Calculated properties

cassiterite (SnO2) (-1% (110) biaxial strain) was studied in SevenNet-0 (machine-learned potential), where its lowest Γ-point phonon frequency excluding acoustic modes (imaginary reported as negative) equals 98.80 cm^-1.

triclinic Na6AsPS4Se4 (P1, No. 1) (-1% (001) biaxial strain) was studied in DFT (PBEsol), where its volume equals 22 Å³ per atom.

tetragonal WReO6 (P4/mmm, No. 123) (starting from the P4/mmm structure) was studied in DFT (PBEsol), where its volume equals 14 Å³ per atom.

Within DFT (PBEsol), Ti2PtCu (P4mm) is found to have a formation energy per atom of -0.5 eV per atom.